Dy2NiMnO6 in P21/c was studied in r2SCAN+U, where its spin splitting between the valence band edges equals 0.41 eV and its onset of opposite-spin states above the bottom of the conduction band equals 0.81 eV.